With rev-vdW-DF2 on r2SCAN+rVV10 geometries, we obtain for one Ar atom in Si₃N₄ in non-crystalline form (lowest-energy site in one cell, centered 2.36 Å from the nearest atom of the pristine glass, shortest contact Ar–N 2.57 Å) (remark: not checked against measurements; a learned potential made the glass) a solution energy E_sol (gas-phase reference, negative = bound) of 1.50 eV.